Computed values

MnCl2(10-14) facet, reaction Mn(NH3)* + NH3(g) → Mn(NH3)2* at a top Mn atom (originally bonded to 5 Cl), lateral cell area of 1.58 nm²; rev-vdW-DF2//r2SCAN+rVV10 (remark: not checked against measurements); reaction energy of the ligand's uptake: -0.71 eV